{"compound": "interstitial O near the interface of amorphous Al2O3 on amorphous SiO2", "system": "3.4 Å into the amorphous Al2O3 from interface 1, bonded to 1 O + 1 Si at charge +1, bonded to 2 Si at charge -2", "method": "HSE06 hybrid DFT", "remark": "one site in one model; the defect moves or rebonds away from this site; its depth differs with its charge; this method missed its lab check", "Et − Ev (+1/0), a-Al2O3 [eV]": 0.84, "Ec − E(+1/0), amorphous Al2O3 [eV]": 4.60, "Et − Ev (+1/0), a-SiO2 [eV]": 1.36, "Ec − E(+1/0), amorphous SiO2 [eV]": 6.11}